DFT results

With HSE06 + spin-orbit coupling, we obtain for Ag2HgSiTeSe3 (Cm) an intrinsic carrier concentration n_i at T = 600 K of 1.1e+16 cm^-3 and an intrinsic carrier concentration n_i at T = 900 K of 3e+17 cm^-3.
Calculations on Rb4OBr2 (I4/mmm) with HSE06 + spin-orbit coupling yield an intrinsic carrier concentration n_i at T = 900 K of 3.5e+15 cm^-3.